[PBE] DyTl (space group Pm-3m): ρ = 11.13 g/cm3, energy relative to the most stable decomposition products = -20 meV per atom, DOS at EF = 0.81 per eV per atom
[PBE] TiAl2Si (space group P4/nmm): ρ = 3.59 g/cm3, energy relative to the most stable decomposition products = 45 meV per atom, cohesive energy of the solid = 4.55 eV per atom, DOS at EF = 0.39 per eV per atom
[r2SCAN+U] Na₂LiMoF₆ (space group #14): ρ = 3.69 g/cm3, energy relative to the most stable decomposition products = 0 meV per atom
[r²SCAN] PON (space group #119): ρ = 2.58 g/cm3, energy relative to the most stable decomposition products = -55 meV per atom, cohesive energy of the solid = 4.95 eV per atom